| crystal | system | functional | remark | reaction enthalpy at 298 K [eV] |
|---|---|---|---|---|
| reaction Ru(PhEt)(chd)(g) + 35/6 O3(g) → Ru(s) + C6H6(g) + 8 CO2(g) + 9/2 H2(g) + 3/2 H2O(g) | PhEt: ethylbenzene, chd: 1,3-cyclohexadiene | ωB97M-V with measured sublimation enthalpies | this method missed its lab check | -48.10 |
| reaction Ir(CH2CHCH2)(CO)3(g) + HCHO(g) → Ir(s) + CH2CCH2(g) + 4 CO(g) + 3/2 H2(g) | - | ωB97M-V with measured sublimation enthalpies | this method missed its lab check | 2.29 |
| reaction 1/3 [CuCl]3(g) + 1/6 (CH3)3CNH2(g) → Cu(s) + 1/6 CH3CCH(g) + 1/6 HCN(g) + HCl(g) | - | ωB97M-V with measured sublimation enthalpies | this method missed its lab check | 0.75 |
| reaction ScCp3(g) + 9/2 SiH2I2(g) → ScSi(s) + 7/2 SiI2(g) + 15/2 C2H2(g) + 9/2 H2(g) + 2 I(g) | - | ωB97M-V with measured sublimation enthalpies and rev-vdW-DF2's formation energy of the solid | this method missed its lab check | 24.08 |
| WCl₅(g) + 5 HI(g) → W(s) + 5/2 I2(g) + 5 HCl(g) | - | CCSD(T) with measured sublimation enthalpies | - | 0.39 |
| reaction NiCp2(g) + 5 N2H4(g) → Ni(s) + 10 HCN(g) + 10 H2(g) | - | CCSD(T) with measured sublimation enthalpies | - | 5.62 |
| reaction Co(CH2CHCH2)(CO)3(g) + 2 SiH3CH3(g) → CoSi2(s) + 5/2 C2H4(g) + 3 CO(g) + 7/2 H2(g) | - | ωB97M(2) with measured sublimation enthalpies and rev-vdW-DF2's formation energy of the solid | the same calculation in ωB97M-V missed its lab check | 4.00 |
| reaction Ni(EtCp)2(g) + 2 SiH3CH3(g) → NiSi2(s) + 2 cyclo[C(CHCH3)CHCHCHCH](g) + 3 H2(g) + 2 CH4(g) | - | ωB97M-V with measured sublimation enthalpies and rev-vdW-DF2's formation energy of the solid | this method missed its lab check | -0.14 |